First-principles data

LaCrS3 (010) surface [Pnma, orthorhombic], 7.5 Å film by r2SCAN meta-GGA -> electron affinity 5.00 eV
Rb2Cd2OSe2 (010) surface [C2/m, monoclinic], 8.5 Å film by HISS -> electron affinity 2.49 eV